Compound	Symmetry	System	Functional	Remark	Result
RbMgRhCl6	P312	-	HSE06	doubtful	orientationally averaged effective hole mass (harmonic average) 5.918 m0
H2HgNCl	Pmma, orthorhombic	neutral H_i, 40-atom cell	PBEsol+D3(BJ)	-	calculated widest DOS gap near the Fermi level E_F 1.496 eV; calculated highest occupied to lowest unoccupied eigenvalue gap 0.114 eV